Calculated properties

We ran r2SCAN on an ordered alloy with In on 1 of 8 Al sites in AlN (space group P63mc) (wurtzite structure, neutral Al7InN8 cell of symmetry P3m1, in tension along [0001], other stresses relaxed) and found that its bond distance r_Al–N (bond with the largest elongation, ε_tensile = 12.5%) is 2.230 Å, its bond distance r_Al–N (bond with the largest elongation, ε_tensile = 14%) is 2.365 Å and its bond distance r_Al–N (bond with the largest elongation, ε_tensile = 15%) is 2.428 Å.